1. Ta21Se4S3 in C2/m: r2SCAN meta-GGA volume 18.1 Å³ per atom
2. ErLa3O6(21-34) surface in #148: r2SCAN meta-GGA surface energy 1.00 J/m²